{"compound": "HF adsorbed on bare Si0.5Ge0.5(100), with buckled dimers (p(2×2))", "system": "coverage 0.82 per nm², intact", "method": "r2SCAN+rVV10", "remark": "one random arrangement of the alloy", "net Bader charge of the adsorbate [e]": -0.06, "ΔE_vac on adsorption [eV]": -0.03}
{"compound": "freestanding Hf0.5Zr0.5O2 membrane with (110) faces and 12 cation layers, derived from the polar oIII polymorph (Pca2_1)", "system": "spontaneous polarization along c, Hf/Zr/Hf/Zr plane sequence, bare slab", "method": "r2SCAN+rVV10", "remark": "not checked against measurements", "mean Bader charge of the cations in cation layer 1, counted inward from the surface and averaged over the two faces [e]": 2.59, "mean Bader charge of the cations in cation layer 2, counted inward from the surface and averaged over the two faces [e]": 2.66, "mean Bader charge of the cations in cation layer 3, counted inward from the surface and averaged over the two faces [e]": 2.67, "mean Bader charge of the cations in cation layer 4, counted inward from the surface and averaged over the two faces [e]": 2.67, "mean Bader charge of the cations in cation layer 5, counted inward from the surface and averaged over the two faces [e]": 2.67, "mean Bader charge of the cations in cation layer 6, counted inward from the surface and averaged over the two faces [e]": 2.67}
{"compound": "(101) face of alpha-cristobalite SiO2 carrying 4.9 hydroxyls per square nanometre as single silanols", "system": "F atom (bonded to Sn; one of 2 alike) of intact adsorbed SnF4, at a coverage of 0.61/nm²", "method": "HSE06 ΔSCF on r2SCAN+rVV10 geometries", "remark": "not checked against measurements", "F 1s core-level shift with respect to Sn-bound F in gaseous SnF4 [eV]": -2.20}
{"compound": "the aqueous cleavage of the Si-N bond of Si(NH2)2(OH)-NH2 (a cluster model of silicon nitride) by OH⁻", "system": "3 further explicit waters, etchant at 1 mol/L, associative path", "method": "r2SCAN-D4/SMD//B3LYP-D4", "remark": "this method missed its lab check", "ΔG(separated reactants → product complex) at 25 °C [kJ mol⁻¹]": -51.1}
{"compound": "tetragonal (P42/nmc) ZrO2", "system": "clamped to the polar phase's (011) plane at +1% biaxial strain, in its own lowest orientation", "method": "LDA", "remark": "not checked against measurements", "mean optical dielectric constant": 5.52}
{"compound": "adsorbate-free Cu(100) surface", "system": "ordered monolayer of the carboxylic acid C11H5F17O2 (R-COOH → RCOO* + ½ H2, R = 1H,1H,2H,2H-perfluorodecyl)", "method": "BEEF-vdW on rev-vdW-DF2 geometries", "remark": "this kind of calculation missed its lab check", "grafting density giving the lowest per-molecule energy (of 2.25, 2.63 and 3.16) [molecules/nm²]": 2.63}
{"compound": "initially bare GaN(10-10), after adsorbing 9.1 HF per nm²", "system": "0.99 nm² cell", "method": "RPBE//r2SCAN+rVV10", "remark": "a rebuilt layer, which a real surface needn't reach", "shift of the vacuum level from the unmodified surface, relative to the potential deep in the slab [eV]": 0.42}
{"compound": "amorphous-phase TiO2", "system": "one Ar atom, at the bottleneck of one simulation cell, centered 1.37 Å from the nearest atom of the unperturbed glass, shortest guest–host contact Ar···O 2.49 Å", "method": "rev-vdW-DF2 on r2SCAN+rVV10 geometries", "remark": "not checked against measurements; a learned potential made the glass; bonds of the glass change; what the saddle joins is unconfirmed; the barrier is only a lower bound for its path; a lower path may be missing; the top is approximate, as no saddle converged", "overall permeation barrier along the optimal minimum-energy path (MEP) through the glass, referenced to the isolated gas species [eV]": 4.09, "diffusion barrier (highest point on the lowest-barrier path through the glass, relative to the lowest-energy site) [eV]": 2.80}
{"compound": "CNH2* dissociation to CNH* and H* on the Mo/N termination of β-Mo2N(001)", "method": "RPBE//rev-vdW-DF2", "transition-state energy relative to the adsorbed reactant [eV]": 1.29}
{"compound": "ZrF4 (β polymorph), (100) surface", "system": "reaction Zr(NH2)3* + F* → Zr vacancy + ZrF(NH2)3(g) at a top Zr atom (originally bonded to 6 F), periodic surface cell, 1.54 nm² in area", "method": "RPBE//r2SCAN+rVV10", "remark": "not checked against measurements; a state may be metastable", "ΔE_des of the etch product [eV]": 1.35}
{"compound": "substitutional Cl at the O site in amorphous InGaZnO4", "system": "at an O site originally bonded to In at 2.06 Å, Zn at 2.16 Å, In at 2.21 Å, In at 2.24 Å, Fermi level at the conduction band minimum, against ½Cl2 and ½O2", "method": "HISS", "remark": "a learned potential made the glass; not checked against measurements; one site in one model; includes a lasting rearrangement of the glass", "E^f (q = +1) [eV]": 2.22}
{"compound": "single Mo adatom on 1.5% biaxially tensile-strained Ta(110)", "method": "transition-state theory on PBEsol with r2SCAN+rVV10's prefactor", "remark": "not checked against measurements", "hopping rate per path in the easiest direction at 25 °C [s⁻¹]": 7.3, "hopping rate per path in the easiest direction at 100 °C [s⁻¹]": 1600, "hopping rate per path in the easiest direction at 250 °C [s⁻¹]": 710000, "hopping rate per path in the easiest direction at 400 °C [s⁻¹]": 2.1e+07}